monoclinic HfO2, defect pair of an O monovacancy and an Al-on-Hf substitution, on O bonded to 4 Hf at 2.20 Å on average, magnetization 0 μB per cell at charge -1 and 1 μB per cell at charge -2
functional: DFT-r2SCAN
remark: the pair isn't bound at some charges; one charge would lose its carrier to a band; such energies were too low in their lab check
vertical photoionization energy (electron release from charge -2): 0.62 eV

Si-I, defect pair of Ga at a substitutional site and Au at a substitutional site, spin magnetic moments of 1 and 0 μB in charge states -1 and -2, respectively
functional: DD-r2SCAN
remark: such values missed their lab check
vertical photoionization energy (electron release from charge -2): 0.18 eV
vertical emission energy if radiative (hole capture at charge -2): 0.97 eV